We ran r2SCAN shifted to the HSE06 gap on alpha-VLi7N4 and found that its absorption threshold for vertical transitions at α = 1 μm⁻¹ is 4.13 eV, its theoretical absorption onset relative to the band gap is 0.66 eV, its absorption threshold for vertical transitions at α = 10 μm⁻¹ is 4.29 eV, its linear absorption coefficient (direct transitions, 589 nm) is 0.00 per μm and its theoretical maximum power conversion efficiency of a 0.5 μm thick solar cell from direct absorption is 0.0 %.

When C14H13NO5 [P-1] is calculated with r2SCAN+rVV10, the cell volume per atom is 9.1 Å³/atom.

When LiSb4F13 [I-4] is calculated with r2SCAN, the cell volume per atom is 14.7 Å³/atom.

When Pd9TiY2 [P4/mmm] is calculated with r2SCAN, the DOS(EF) is 0.32 per eV per atom.

When Cs4CePm3S8 [R-3m] is calculated with r2SCAN+rVV10, the ΔHf is -2.14 eV atom⁻¹.

We ran r2SCAN on Pd2NaGe2 [I4/mmm] and found that its optical reflectivity R at 450 nm is 53 %, its optical reflectivity R at 550 nm is 52 %, its optical reflectivity R at 633 nm is 60 % and its optical reflectivity R at 650 nm is 60 %.

We ran r2SCAN on SnGa [Pm-3m] and found that its optical reflectivity R at 450 nm is 91 %, its optical reflectivity R at 550 nm is 91 %, its optical reflectivity R at 633 nm is 88 % and its optical reflectivity R at 650 nm is 87 %.

When C2H12F6N2O6P2U2 [P-1] is calculated with r2SCAN+rVV10, the bulk modulus B is 40 GPa.

When ZnCu3Sr2Ge4 [P-4m2] is calculated with r2SCAN, the CIE L* is 70, the color coordinate a* is 10, the yellowness (b*) is 5 and the chroma C* is 11.

We ran r2SCAN+rVV10 on GeOSe [P21/c] and found that its Se 4p orbital occupancy per atom is 4.3 and its band center ε_4p − E_VBM of occupied Se states is -1.83 eV.

When Zn2Ag3Mg2 [C2/m] is calculated with r2SCAN, the magnitude of CQ(Zn) is 2.35 MHz and the frequency of the uppermost Zn NQR line is 0.699 MHz.

We ran r2SCAN on CrMnGaC [R3m] and found that its opaque-surface solar absorptance α_sol is 46 %, its visible light transmission (VLT) through a 10 nm film is 18 %, its spectral width of the indefinite-permittivity range is 0.00 eV and its mean interband ε″ (800–2500 nm) is 32.

We ran r2SCAN+rVV10 on Bi3Zr [Cmcm] and found that its ⟨q_Bader⟩(Zr) is 1.32 e and its ⟨q_Bader⟩(Bi) is -0.44 e.

We ran r2SCAN on AlGaMgO4 [P4122] and found that its K/G is 2.02, its vl is 8.50 km s⁻¹, its transverse speed of sound is 4.65 km s⁻¹, its average sound speed v_avg is 5.18 km s⁻¹, its θ_Debye is 718 K and its minimum lattice thermal conductivity κ_min is 2.1 W m-1 K-1.

When RhYGe [P-62m] is calculated with r2SCAN, the ⟨q_Bader⟩(Y) is 1.69 e, the ⟨q_Bader⟩(Rh) is -0.82 e and the ⟨q_Bader⟩(Ge) is -0.86 e.

When Mo4W5Nb [P4/mmm] is calculated with r2SCAN, the ⟨q_Bader⟩(Nb) is 0.73 e, the ⟨q_Bader⟩(W) is -0.20 e and the ⟨q_Bader⟩(Mo) is 0.06 e.

We ran r2SCAN+U on TiLi2NaCl6 [P1] and found that its electron effective mass at 7° from [110] is 9.3 mₑ, its electron effective mass at 15° from [1−10] is 15 mₑ and its electron effective mass at 16° from c* is 34 mₑ.

When SnTe [P63/mmc] is calculated with r2SCAN+rVV10, the Te 5p-band center vs. EF (occupied states) is -3.26 eV.

When C28H28Br2Cd2N4O10 [P-1] is calculated with HSE06, the theoretical direct band gap is 3.93 eV and the theoretical Eg^SOC is 3.91 eV.

When BaMoF5 [C2/c] is calculated with r2SCAN+U, the Vzz at the Ba nucleus is -5.24 ×10²¹ V/m², the η of the EFG at Ba is 0.79, the magnitude of CQ(Ba) is 29.9 MHz, the frequency of the uppermost Ba NQR line is 16.5 MHz, the Vzz at the Mo nucleus is 10.3 ×10²¹ V/m² and the η of the EFG at Mo is 0.90.

When AlGaCu [P4/nmm] is calculated with r2SCAN, the real permittivity ε′ at 633 nm is -0.25 and the imaginary permittivity ε″ at 633 nm is 12.

We ran r2SCAN on Sn2Al3CoSc3 [P-62m] and found that its ε2 at 3 eV excluding the intraband (Drude) term is 20 and its ε2 at 5 eV excluding the intraband (Drude) term is 9.8.

We ran r2SCAN on Zn4Ag3Sc [P4/mmm] and found that its average atomic basin volume of scandium from Bader analysis is 11.6 Å³, its average atomic basin volume of silver from Bader analysis is 18.9 Å³ and its average atomic basin volume of zinc from Bader analysis is 15.3 Å³.

When Mn3NiO8 [R-3m] is calculated with r2SCAN+U, the site-averaged Mn spin moment (incl. induced contributions) is 3 μ_B.

When GdSeI [Pmmn] is calculated with r2SCAN+rVV10 shifted to the HSE06 gap, the long-wavelength refractive index is 2.28, the ε_inf is 5.20, the real part of the complex refractive index at 589 nm is 2.43, the zero-frequency electronic birefringence Δn(0) is 0.102, the optical birefringence at 589 nm is 0.147 and the Abbe coefficient is 11.

We ran r2SCAN+rVV10 shifted to the HSE06 gap on YICl2 [C2/m] and found that its long-wavelength refractive index is 1.86, its ε_inf is 3.47, its real part of the complex refractive index at 589 nm is 1.91, its zero-frequency electronic birefringence Δn(0) is 0.095, its optical birefringence at 589 nm is 0.113 and its Abbe coefficient is 25.

We ran r2SCAN+rVV10 on Ga2Te2Se [Imm2] and found that its first-neighbor distance r(Ga–Se) is 2.35 Å and its first-neighbor distance r(Ga–Te) is 2.64 Å.

We ran r2SCAN on MgGeTeO6 [P-31c] and found that its Ge 4s orbital occupancy per atom is 0.6, its band center ε_4s − E_VBM of occupied Ge states is -7.37 eV, its Ge 4p orbital occupancy per atom is 0.9, its band center ε_4p − E_VBM of occupied Ge states is -4.39 eV, its Te 5s orbital occupancy per atom is 0.7 and its band center ε_5s − E_VBM of occupied Te states is -9.42 eV.

We ran r2SCAN on AlTi10Sb5 [I422] and found that its density of states at the Fermi level with spin-orbit coupling is 0.89 per eV per atom.

When AlNiSm3S7 [P63] is calculated with r2SCAN, the conduction-band density-of-states effective mass is 5.9 mₑ, the Nc at 300 K is 3.6e+20 cm⁻³, the ΔE to next CB (same spin) is 0.00 eV, the mh is 2.5 mₑ, the DOS effective mass m*_DOS (holes) is 6.6 mₑ and the effective density of states at the valence band edge at 300 K is 4.3e+20 cm⁻³.

When Ti2ZrN [Cmmm] is calculated with r2SCAN, the first-neighbor distance r(Ti–N) is 2.05 Å and the first-neighbor distance r(Zr–N) is 2.33 Å.

When GaCu4Ni [C2/m] is calculated with r2SCAN, the dNN(Cu–Cu) is 2.46 Å and the first-neighbor distance r(Ni–Ga) is 2.50 Å.